r2SCAN+D3(BJ) predicts that K2Fr4I5Br in C2/m, #12 has a ΔH_mix relative to Fr2KI3 (P-3m1) and Fr2KBr3 (P-3m1) of 1.377 meV atom⁻¹.
r2SCAN+D3(BJ) predicts that Fr4K2IBr5 in Cm has a ΔH_mix relative to Fr2KI3 (P-3m1) and Fr2KBr3 (P-3m1) of 2.762 meV atom⁻¹.